Calculated properties

formula	system	method	remark	min. O-O bond distance [Å]	longest O-O bond distance [Å]	height along the surface normal, measured from the adsorbate-free slab's topmost heavy atom [Å]
hydroxylated α-Al2O3(0001), with 15.3 bridging OH per nm²	O atom (in C4H10AlO4; bonded to 2 O) of the adsorbed product of the step O-AlMe(OiPr)* + O3 → O-Al(OiPr)(OOOMe)* (earlier: AlMe2(OiPr) monomer binds at O-H and loses Me as CH4), coverage 0.73 per nm²	r2SCAN+rVV10	the product may have lower forms	1.41	1.47	2.4